Relaxed structures from a DFT study of an O vacancy near the interface of Al2O3 on In0.5Ga0.5As(110)

They can include metastable forms and reference structures, such as a clean host or a free molecule. Learned potentials proposed many of the starting structures, and made any amorphous part.

A periodic cell (Al60As54Ga30H4In24O89, charge +2), relaxed in r2SCAN:
261
Lattice="11.849 0 0 0 12.4576 0 0.4713 -0.3127 30.4117" pbc="T T T"
As 1.662 4.155 0.085
As 1.628 8.249 0.163
As 7.328 8.285 0.152
As 1.626 -0.002 0.294
As 7.81 4.164 0.407
Ga 3.1 6.213 0.458
Ga 9.062 1.915 0.62
Ga 8.869 6.474 0.614
Ga 8.915 10.042 0.694
Ga 2.766 2.116 0.808
Ga 2.737 10.318 0.775
As 7.718 12.299 0.787
H 8.53 12.311 2.065
In 0.209 4.155 2.291
In 0.269 8.241 2.403
In 6.05 8.231 2.441
In 6.115 4.184 2.465
As 10.424 6.229 2.516
In 0.159 12.373 2.469
As 4.445 2.144 2.593
As 10.481 2.054 2.608
As 4.424 6.186 2.564
As 4.396 10.281 2.587
As 10.432 10.261 2.615
In 5.835 12.422 2.666
As 1.677 4.136 4.53
As 1.719 -0.043 4.602
As 7.599 -0.039 4.643
Ga 9.002 2.032 4.628
As 7.657 4.123 4.596
Ga 3.115 6.162 4.636
Ga 9.037 6.196 4.6
As 1.73 8.236 4.596
As 7.628 8.256 4.562
Ga 8.992 10.324 4.634
Ga 3.054 2.069 4.658
Ga 3.063 10.318 4.664
In 0.113 4.106 6.636
In 0.124 -0.043 6.676
In 6.039 -0.033 6.744
As 4.434 2.048 6.727
As 10.361 2.031 6.71
In 6.065 4.104 6.689
As 4.45 6.174 6.714
As 10.36 6.187 6.7
In 6.059 8.24 6.665
In 0.114 8.253 6.651
As 4.461 10.332 6.7
As 10.363 10.345 6.694
As 1.702 8.249 8.743
Ga 3.079 10.312 8.744
As 1.714 -0.053 8.764
As 7.647 -0.047 8.808
Ga 3.068 2.03 8.802
Ga 9.016 2.019 8.806
As 1.689 4.1 8.751
As 7.64 4.095 8.796
Ga 3.071 6.162 8.763
Ga 9.016 6.162 8.792
As 7.649 8.246 8.76
Ga 9.011 10.324 8.764
As 4.444 6.159 10.821
In 6.055 8.218 10.842
In 11.977 8.236 10.842
As 4.475 10.318 10.774
As 10.366 10.324 10.826
In 11.983 -0.064 10.858
In 6.031 -0.037 10.878
As 4.427 2.033 10.89
As 10.374 2.018 10.894
In 6.061 4.081 10.896
In 11.983 4.082 10.872
As 10.374 6.162 10.883
Ga 3.154 10.281 12.841
Ga 8.923 10.307 12.839
As 1.767 -0.105 12.914
Ga 3.118 6.128 12.895
As 1.752 8.227 12.894
As 7.618 8.202 12.944
As 7.608 -0.038 12.963
Ga 3.117 1.989 13.011
Ga 8.993 2.009 12.986
As 1.744 4.063 12.951
As 7.618 4.093 13.02
Ga 9.016 6.145 12.973
As 4.566 10.335 14.843
As 10.274 10.272 14.847
In 11.891 12.299 14.883
As 10.471 1.994 15.011
As 4.401 6.136 14.996
As 10.428 6.155 15.032
In 6.027 8.177 15.045
In 11.966 8.29 14.957
In 12.04 4.083 15.071
In 6.157 -0.04 15.203
As 4.451 2.006 15.151
In 6.05 4.056 15.158
Ga 2.64 6.447 16.712
Ga 3.048 10.329 16.741
As 1.638 -0.077 16.925
Ga 8.936 10.116 16.921
Ga 2.808 2.054 17.042
As 7.961 3.764 17.041
Ga 9.052 5.966 17.088
As 1.418 8.504 17.141
As 7.907 -0.107 17.176
As 7.57 7.989 17.192
As 1.511 4.279 17.329
Ga 9.714 1.754 17.413
H 4.052 10.47 17.95
H 7.186 3.919 18.333
O 10.329 9.993 18.286
O 3.582 6.649 18.358
O 10.895 2.863 18.505
O 3.401 1.464 18.903
O 9.976 5.556 18.922
O 10.461 0.532 18.989
O 4.984 4.082 19.155
Al 11.377 4.491 19.189
Al 10.963 11.365 19.203
Al 2.108 0.144 19.303
Al 3.799 5.3 19.44
Al 3.849 7.858 19.616
Al 7.032 8.45 19.636
O 5.157 9.035 19.573
Al 9.74 9.111 19.736
O 8.037 9.89 19.66
O 0.771 11.205 19.727
O 8.757 7.677 19.9
Al 11.194 1.847 20.005
Al 4.025 2.695 20.005
O 6.26 11.608 20.002
O 2.766 4.095 20.245
O 3.181 11.271 20.226
O 1.117 1.367 20.292
Al 9 6.054 20.331
Al 4.854 10.637 20.303
O 5.942 2.304 20.409
Al 6.247 4.023 20.418
O 0.677 5.693 20.437
O 2.268 8.359 20.367
Al 1.853 10.106 20.536
O 7.344 5.401 20.564
O 4.517 6.515 20.558
O 11.287 8.574 20.654
Al 6.309 0.684 20.774
O 10.944 3.61 20.798
O 10.056 10.762 20.757
Al 8.099 11.196 20.77
Al 0.741 7.393 20.957
O 8.049 0.527 21.084
O 6.686 7.958 21.399
Al 1.658 4.612 21.526
Al 5.939 6.326 21.635
O 10.669 1.163 21.678
O 3.552 2.156 21.688
Al 1.868 1.782 21.827
O 5.436 4.5 21.933
O 9.805 5.941 21.959
Al 11.156 9.932 21.99
O 5.23 0.411 22.075
O 4.971 10.204 22.076
Al 9.011 1.4 22.227
O 1.169 9.972 22.16
Al 10.195 4.208 22.292
O 7.747 10.489 22.388
Al 6.435 9.268 22.549
O 8.741 3.13 22.609
O 1.142 3.196 22.556
O 2.624 5.453 22.726
O 0.538 7.073 22.76
O 1.419 0.487 22.975
Al 4.819 1.978 23.016
Al 11.47 0.406 23.064
O 5.203 6.596 23.203
Al 10.584 7.106 23.246
O 10.415 8.858 23.214
Al 4.747 11.605 23.235
O 11.013 11.232 23.296
Al 4.323 5.034 23.364
O 8.928 0.43 23.703
Al 1.95 9.674 23.722
O 11.13 4.391 23.769
O 2.89 8.198 23.829
O 6.442 1.957 23.89
Al 1.968 6.637 23.922
Al 7.942 11.386 23.955
Al 7.584 3.291 24.108
O 4.267 3.421 24.07
O 3.191 10.909 24.142
O 4.101 0.727 24.169
O 6.104 8.769 24.181
O 6.242 11.674 24.187
Al 0.494 2.956 24.339
O 11.177 1.549 24.37
Al 4.522 7.666 24.42
Al 2.36 0.535 24.504
O 6.945 4.764 24.633
Al 10.706 10.046 24.617
O 3.584 6.041 24.925
O 0.687 9.695 24.924
O 2.078 2.211 24.975
O 8.85 10.274 24.956
Al 9.492 1.26 25.227
Al 5.975 0.644 25.286
O 8.812 2.901 25.336
Al 11.335 5.292 25.297
O 0.914 6.426 25.404
Al 3.69 2.796 25.608
O 12.15 3.819 25.894
Al 9.326 7.117 25.947
Al 6.558 8.533 25.893
O 7.707 0.452 25.956
O 7.552 7.046 25.997
Al 3.327 11.02 25.989
O 2.057 -0.208 26.068
O 4.824 8.195 26.142
Al 6.885 5.353 26.258
O 4.93 11.487 26.318
O 5.018 1.811 26.351
O 10.767 10.38 26.381
O 10.191 5.705 26.622
Al 3.795 5.624 26.656
O 3.003 4.001 26.773
O 2.519 9.708 26.836
Al 0.65 9.98 26.778
Al 8.967 10.122 26.781
O 10.073 1.406 26.877
O 7.123 9.839 26.933
Al 8.96 3.049 27.128
O 5.401 5.471 27.051
Al 1.19 6.859 27.163
O 9.449 8.386 27.207
Al 1.345 3.69 27.344
O 7.745 4.338 27.463
O 2.908 6.97 27.457
Al 3.744 8.576 27.537
O 12.14 8.309 27.582
Al 7.905 0.353 27.725
Al 5.752 10.752 27.71
Al 1.758 0.332 27.842
O 0.936 1.983 27.844
O 0.696 5.316 27.936
O 0.497 11.474 27.983
O 9.054 11.481 27.988
Al 4.963 1.239 28.101
Al 11.07 1.875 28.227
O 6.272 -0.101 28.315
O 3.39 0.595 28.271
O 8.013 2.011 28.253
O 10.384 3.536 28.253
Al 10.792 5.249 28.264
O 4.724 9.61 28.509
Al 10.622 8.271 28.568
Al 6.938 3.36 28.829
Al 10.707 11.497 28.772
O 5.417 2.613 29.036
O 10.444 6.621 29.288
O 10.677 0.735 29.499
O 10.551 9.818 29.467
H 4.657 5.923 29.738

A periodic cell (Al60As54Ga30H4In24O89, charge -1, net moment 1 μB), relaxed in r2SCAN:
261
Lattice="11.849 0 0 0 12.4576 0 0.4713 -0.3127 30.4117" pbc="T T T"
As 1.679 4.23 0.129
As 7.313 8.435 0.142
As 1.631 8.356 0.16
As 1.662 0.127 0.288
As 7.608 4.386 0.436
Ga 3.089 6.32 0.487
Ga 9.114 2.352 0.626
Ga 8.792 6.579 0.599
Ga 8.9 10.203 0.628
As 7.844 0.071 0.715
Ga 2.728 10.425 0.81
Ga 2.82 2.222 0.863
H 8.721 0.145 1.946
In 0.218 4.257 2.34
In 0.113 0.072 2.424
In 0.232 8.346 2.39
In 6.035 8.345 2.435
In 6.029 4.314 2.539
As 10.393 6.319 2.484
In 5.958 0.043 2.558
As 4.484 2.193 2.64
As 4.385 6.323 2.607
As 4.412 10.412 2.591
As 10.426 10.383 2.563
As 10.457 2.208 2.692
As 7.636 8.36 4.549
As 1.693 0.062 4.577
As 7.617 0.058 4.632
As 1.701 4.24 4.562
As 7.655 4.222 4.611
Ga 9.031 6.298 4.592
As 1.704 8.356 4.59
Ga 9.005 10.436 4.606
Ga 9.012 2.137 4.69
Ga 3.056 2.153 4.676
Ga 3.089 6.299 4.671
Ga 3.053 10.441 4.658
In 0.121 0.05 6.671
In 6.051 0.048 6.729
As 4.444 2.126 6.742
In 0.117 4.194 6.652
In 6.059 4.2 6.7
As 4.454 6.271 6.727
As 10.365 6.269 6.694
In 6.062 8.342 6.655
In 11.951 8.353 6.657
As 4.456 10.421 6.695
As 10.36 10.435 6.685
As 10.367 2.118 6.763
As 1.699 8.335 8.749
Ga 3.08 10.405 8.745
As 1.714 0.028 8.766
As 7.641 0.036 8.82
Ga 3.072 2.114 8.811
Ga 9.018 2.105 8.83
As 1.699 4.184 8.766
As 7.645 4.175 8.805
Ga 3.07 6.26 8.768
Ga 9.016 6.252 8.784
As 7.657 8.331 8.754
Ga 9.009 10.42 8.757
As 4.453 6.23 10.817
In 6.059 8.295 10.833
In 11.973 8.323 10.85
As 4.477 10.383 10.78
As 10.358 10.397 10.831
In 6.038 0.027 10.899
In 11.977 0.014 10.856
As 4.434 2.09 10.904
As 10.369 2.091 10.911
In 6.052 4.156 10.891
In 11.984 4.154 10.878
As 10.379 6.232 10.881
Ga 3.161 10.366 12.847
Ga 8.922 10.398 12.849
As 1.758 -0.043 12.925
Ga 3.11 6.219 12.873
As 1.754 8.304 12.908
As 7.62 8.272 12.944
As 7.592 0.033 13.01
Ga 3.115 2.049 13.016
Ga 8.986 2.076 12.976
As 1.763 4.136 12.953
As 7.612 4.157 13.016
Ga 9.01 6.219 12.962
In 11.855 -0.09 14.87
As 10.262 10.316 14.871
As 4.593 10.422 14.853
As 10.455 2.073 14.984
In 12.044 4.126 15.045
As 4.377 6.19 14.987
As 10.446 6.208 15.016
In 6.009 8.238 15.032
In 11.967 8.367 14.966
In 6.003 4.113 15.125
As 4.452 2.022 15.165
In 6.246 0.023 15.308
Ga 2.614 6.46 16.706
Ga 3.075 10.356 16.739
As 1.609 -0.089 16.928
Ga 8.917 10.271 16.945
Ga 2.798 2.026 17.035
As 7.918 3.856 16.992
Ga 9.027 6.037 17.03
As 7.569 8.067 17.169
As 1.436 8.528 17.164
Ga 9.579 1.797 17.298
As 1.491 4.259 17.334
As 7.812 -0.002 17.455
H 4.065 10.53 17.967
H 7.161 4.005 18.297
O 10.316 9.95 18.307
O 3.573 6.591 18.352
O 10.813 2.782 18.474
O 3.396 1.399 18.912
O 9.968 5.508 18.908
O 10.46 0.434 19.067
Al 11.332 4.4 19.128
O 4.972 4.011 19.15
Al 10.964 11.294 19.244
Al 2.093 0.085 19.298
Al 3.776 5.225 19.415
Al 3.831 7.785 19.618
Al 7.022 8.39 19.619
O 5.131 8.965 19.577
Al 9.728 9.046 19.739
O 8.035 9.819 19.686
O 0.779 11.131 19.742
O 8.743 7.608 19.894
Al 11.164 1.768 19.979
Al 4.017 2.625 20.009
O 6.256 11.499 20.067
O 2.76 4.022 20.242
O 1.104 1.311 20.285
Al 8.997 5.985 20.315
Al 4.834 10.557 20.321
O 3.173 11.209 20.257
O 5.935 2.237 20.412
Al 6.239 3.954 20.405
O 2.264 8.29 20.392
O 0.684 5.639 20.45
O 4.502 6.434 20.548
O 7.338 5.331 20.563
Al 1.852 10.039 20.555
O 11.272 8.496 20.677
Al 6.306 0.61 20.757
O 10.936 3.547 20.766
O 10.053 10.678 20.797
Al 8.089 11.131 20.781
Al 0.736 7.326 20.968
O 8.035 0.455 21.118
O 6.669 7.888 21.389
Al 1.648 4.543 21.513
Al 5.928 6.254 21.619
O 10.67 1.122 21.706
O 3.542 2.091 21.694
Al 1.854 1.714 21.818
O 5.429 4.426 21.922
O 9.8 5.873 21.952
Al 11.148 9.852 22.018
O 5.223 0.346 22.067
O 4.96 10.123 22.096
Al 9.009 1.336 22.237
O 1.163 9.893 22.179
Al 10.198 4.137 22.27
O 7.757 10.402 22.403
O 1.13 3.129 22.547
Al 6.433 9.195 22.547
O 8.739 3.068 22.603
O 2.62 5.374 22.722
O 0.534 7.004 22.773
O 1.41 0.42 22.969
Al 4.82 1.903 23.011
Al 11.461 0.341 23.077
O 5.197 6.518 23.192
Al 10.579 7.032 23.247
Al 4.751 11.54 23.234
O 10.417 8.788 23.256
O 11.026 11.163 23.326
Al 4.32 4.952 23.354
O 8.938 0.364 23.714
Al 1.957 9.598 23.737
O 11.123 4.313 23.754
O 2.891 8.117 23.834
O 6.448 1.886 23.881
Al 1.967 6.554 23.918
Al 7.958 11.317 23.951
Al 7.589 3.217 24.104
O 4.272 3.345 24.068
O 3.191 10.843 24.138
O 4.103 0.656 24.167
O 6.105 8.685 24.179
O 6.26 11.613 24.171
Al 0.493 2.875 24.329
O 11.178 1.472 24.394
Al 4.522 7.575 24.416
Al 2.358 0.458 24.497
O 6.937 4.689 24.615
Al 10.724 9.994 24.66
O 2.081 2.139 24.95
O 3.585 5.95 24.918
O 0.677 9.595 24.93
O 8.888 10.233 24.97
Al 9.479 1.193 25.25
Al 5.986 0.567 25.293
O 8.812 2.841 25.336
Al 11.335 5.202 25.287
O 0.919 6.33 25.395
Al 3.689 2.709 25.602
O 12.152 3.737 25.876
Al 9.33 7.011 25.912
Al 6.56 8.421 25.883
O 7.71 0.403 25.966
O 7.556 6.944 25.983
Al 3.342 10.974 26
O 4.849 8.041 26.141
O 2.062 12.184 26.057
Al 6.885 5.257 26.247
O 5.03 1.745 26.344
O 4.964 11.415 26.281
O 10.801 10.34 26.461
Al 3.797 5.522 26.649
O 10.199 5.621 26.611
O 2.582 9.569 26.739
O 2.989 3.91 26.765
Al 0.728 9.832 26.771
Al 8.94 10.028 26.779
O 10.039 1.347 26.905
O 7.117 9.735 26.901
O 5.4 5.336 27.045
Al 8.969 2.971 27.145
O 9.465 8.298 27.141
Al 1.202 6.74 27.155
Al 1.326 3.583 27.335
O 7.76 4.274 27.453
O 2.917 6.866 27.456
Al 3.77 8.471 27.521
O 12.15 8.185 27.55
Al 7.942 0.299 27.749
Al 5.773 10.685 27.685
O 0.939 1.896 27.846
Al 1.761 0.222 27.913
O 0.689 5.217 27.93
O 9.022 11.373 27.947
O 0.701 11.206 27.97
Al 4.978 1.161 28.096
O 3.432 0.452 28.205
O 10.395 3.456 28.237
O 6.289 -0.173 28.297
Al 11.06 1.748 28.31
O 7.99 1.969 28.277
Al 10.784 5.162 28.266
Al 10.619 8.176 28.53
O 4.741 9.538 28.459
Al 10.801 11.289 28.522
Al 6.913 3.328 28.83
O 5.4 2.547 29.028
O 10.928 0.373 29.303
O 10.416 6.55 29.26
O 10.545 9.713 29.391
H 4.657 6.019 29.772

A periodic cell (Al60As54Ga30H4In24O89), relaxed in r2SCAN:
261
Lattice="11.849 0 0 0 12.4576 0 0.4713 -0.3127 30.4117" pbc="T T T"
As 1.542 4.057 0.173
As 1.488 8.155 0.205
As 7.424 8.175 0.215
As 1.531 12.349 0.335
As 7.739 4.062 0.492
Ga 2.983 6.109 0.484
Ga 9.093 1.877 0.656
Ga 8.959 10.041 0.741
Ga 2.625 10.222 0.834
As 7.718 12.254 0.797
Ga 2.65 2.01 0.861
Ga 8.694 6.276 0.99
H 8.486 12.282 2.103
In 0.194 4.035 2.42
In 6.005 4.066 2.541
In 5.999 8.142 2.469
In 0.212 8.167 2.494
As 4.369 2.015 2.611
As 4.361 6.099 2.566
As 4.34 10.178 2.594
In 0.125 12.284 2.55
As 10.441 1.958 2.677
As 10.419 6.11 2.67
As 10.394 10.183 2.701
In 5.794 12.318 2.679
As 1.666 4.032 4.618
As 7.592 4.016 4.639
As 1.702 8.137 4.648
As 7.567 8.154 4.602
Ga 8.937 1.931 4.678
Ga 3.023 1.961 4.716
Ga 3.088 6.075 4.673
Ga 8.963 6.096 4.71
Ga 3.036 10.221 4.717
Ga 8.925 10.229 4.692
As 1.691 12.309 4.662
As 7.535 12.313 4.674
As 10.314 1.917 6.736
In 6.015 3.997 6.749
In 11.914 3.996 6.699
As 4.414 6.065 6.741
In 6.006 8.142 6.721
In 11.913 8.158 6.695
As 10.314 10.237 6.725
In 11.922 12.308 6.727
As 4.397 1.934 6.771
As 10.324 6.076 6.756
As 4.417 10.226 6.756
In 5.995 12.317 6.799
Ga 3.009 1.93 8.834
Ga 8.975 1.917 8.837
As 1.641 3.997 8.797
As 7.612 3.987 8.826
Ga 3.018 6.068 8.782
Ga 8.968 6.07 8.835
As 1.659 8.149 8.769
As 7.613 8.147 8.79
Ga 3.028 10.222 8.81
Ga 8.966 10.231 8.797
As 1.661 12.3 8.809
As 7.604 12.306 8.853
As 4.421 6.054 10.804
As 4.427 10.212 10.845
As 4.379 1.914 10.897
As 10.316 1.906 10.923
In 5.996 3.967 10.9
In 11.925 3.974 10.915
As 10.332 6.059 10.898
In 6.008 8.13 10.867
In 11.925 8.15 10.861
As 10.315 10.226 10.851
In 5.983 12.315 10.925
In 11.933 12.295 10.908
Ga 8.913 6.029 12.938
Ga 3.083 6.06 12.861
As 1.723 8.14 12.891
Ga 3.123 10.206 12.941
Ga 8.863 10.256 12.855
Ga 3.076 1.903 13.016
Ga 8.934 1.896 13.007
As 1.729 3.987 12.955
As 7.545 3.968 13.011
As 7.576 8.121 12.956
As 1.739 12.262 12.951
As 7.512 12.32 13.038
In 11.797 8.141 14.815
As 10.247 10.205 14.83
As 10.33 5.999 14.946
In 11.873 12.229 14.92
As 10.451 1.92 14.984
As 4.352 6.066 14.963
As 4.484 10.23 15.024
As 4.437 1.903 15.135
In 12.013 3.99 15.05
In 5.996 8.105 15.068
In 5.98 3.995 15.154
In 6.168 -0.125 15.355
Ga 2.558 6.325 16.647
Ga 2.76 9.932 16.758
Ga 8.943 10.237 16.916
Ga 2.823 1.943 17.008
As 7.918 3.772 16.985
Ga 9.002 5.974 17.026
As 1.68 12.214 16.96
As 1.077 8.183 17.077
As 7.593 8.033 17.164
Ga 9.601 1.723 17.317
As 1.501 4.143 17.307
As 7.81 -0.071 17.426
O 3.574 6.662 18.226
H 3.526 9.504 18.165
H 7.173 3.847 18.301
O 10.381 10.024 18.258
O 10.809 2.816 18.414
O 9.985 5.545 18.8
O 3.431 1.471 18.889
O 10.483 0.496 19.015
O 5.015 4.117 19.096
Al 11.349 4.434 19.062
Al 11.036 11.364 19.197
Al 2.145 0.152 19.307
Al 3.856 5.376 19.372
Al 3.89 8.002 19.354
Al 7.099 8.493 19.6
O 5.287 9.103 19.565
Al 9.799 9.14 19.704
O 8.111 9.92 19.661
O 0.842 11.217 19.748
O 8.823 7.7 19.805
Al 11.18 1.842 19.944
Al 4.048 2.744 19.959
O 6.318 11.607 20.079
O 1.129 1.394 20.246
O 2.836 4.165 20.206
Al 9.041 6.073 20.217
O 3.276 11.277 20.212
O 2.321 8.394 20.263
O 5.957 2.349 20.409
Al 6.282 4.07 20.352
O 0.721 5.712 20.365
O 4.594 6.646 20.386
Al 4.937 10.63 20.387
O 7.377 5.446 20.463
Al 1.938 10.118 20.521
O 11.343 8.603 20.619
O 10.942 3.6 20.687
Al 8.157 11.241 20.749
Al 6.352 0.724 20.751
Al 0.819 7.422 20.824
O 10.122 10.775 20.756
O 8.086 0.574 21.085
O 6.797 7.997 21.373
Al 1.713 4.682 21.472
Al 5.957 6.41 21.518
O 3.571 2.179 21.639
O 10.696 1.226 21.688
Al 1.874 1.843 21.771
O 9.878 5.95 21.801
O 5.473 4.593 21.859
Al 11.222 9.938 21.972
O 5.276 0.45 22.072
O 1.246 10.011 22.142
O 5.057 10.201 22.145
Al 9.033 1.461 22.217
Al 10.194 4.228 22.17
O 7.816 10.537 22.388
O 1.19 3.268 22.495
O 8.707 3.188 22.553
O 0.689 7.164 22.622
Al 6.555 9.267 22.56
O 2.691 5.497 22.698
O 1.438 0.56 22.949
Al 4.842 2.021 22.967
Al 11.486 0.437 23.057
O 5.224 6.696 23.088
Al 10.726 7.089 23.137
O 10.49 8.859 23.213
Al 4.806 11.648 23.238
Al 4.389 5.109 23.307
O 11.052 11.254 23.276
O 8.954 0.504 23.705
O 11.068 4.266 23.661
Al 2.022 9.716 23.697
Al 2.02 6.711 23.847
O 2.974 8.254 23.833
O 6.463 2.031 23.884
Al 7.991 11.445 23.932
O 4.309 3.481 23.997
O 4.109 0.803 24.147
Al 7.601 3.383 24.076
O 3.272 10.943 24.119
O 6.291 8.728 24.204
O 6.292 11.743 24.201
Al 0.448 3.05 24.271
O 11.221 1.554 24.396
Al 4.615 7.708 24.387
Al 2.366 0.668 24.465
O 6.936 4.848 24.647
Al 10.744 10.057 24.589
O 3.736 6.09 24.897
O 0.759 9.775 24.898
O 2.075 2.331 24.964
Al 11.187 5.513 25.044
O 8.902 10.362 24.956
Al 9.524 1.343 25.22
Al 6.028 0.736 25.273
O 8.808 2.98 25.328
O 1.018 6.497 25.345
Al 3.731 2.884 25.541
O 12.083 3.994 25.782
Al 6.648 8.587 25.94
Al 3.378 11.114 25.933
O 2.105 -0.114 26.015
O 7.745 0.54 25.97
O 4.899 8.263 26.113
O 5.03 1.889 26.329
Al 6.877 5.39 26.28
O 4.959 11.599 26.326
O 7.553 7.087 26.396
O 10.821 10.409 26.356
Al 3.841 5.69 26.631
O 10.171 5.77 26.556
O 3.028 4.08 26.698
Al 0.714 10.079 26.722
O 2.582 9.818 26.814
Al 9.021 10.259 26.776
O 10.101 1.522 26.878
O 7.168 9.958 26.922
Al 9.015 3.15 27.113
Al 1.344 3.775 27.121
O 5.411 5.407 27.114
Al 1.25 6.937 27.058
Al 9.076 6.984 27.275
O 2.966 7.061 27.417
O 7.845 4.495 27.516
Al 3.801 8.662 27.478
O 9.436 8.658 27.497
O 12.24 8.412 27.554
Al 1.791 0.451 27.746
Al 7.941 0.455 27.732
O 0.964 2.095 27.749
Al 5.787 10.845 27.698
O 0.806 5.384 27.89
O 0.528 11.603 27.93
O 9.132 11.604 28
Al 4.966 1.325 28.082
Al 10.927 5.278 28.124
Al 11.12 1.974 28.222
O 8.034 2.128 28.225
O 6.304 -0.008 28.318
O 3.386 0.689 28.305
O 10.428 3.618 28.265
O 4.785 9.665 28.477
Al 10.818 8.474 28.631
Al 6.955 3.451 28.82
O 10.253 6.738 28.847
Al 10.781 11.612 28.81
O 5.439 2.704 28.995
O 10.728 0.847 29.512
O 10.7 9.967 29.582
H 4.515 5.843 29.743
